Simulation summary

tetragonal HfCo$_4$Ge$_2$ (space group P4$_2$/mnm) by r2SCAN => largest local moment 1.67 Bohr magnetons, saturation magnetisation μ_0M_s 0.79 T, abs((N_↑ − N_↓)/(N_↑ + N_↓)) at E$_F$ 27 %, magnetic energy difference ΔE = E$_{other}$ − E$_{FM}$ (lowest-energy other order) 54 meV per magnetic atom
triclinic Zn$_{12}$TiGe$_5$O$_{24}$ (space group P1) by r2SCANh => magnetic moment 0.0 Bohr magnetons per atom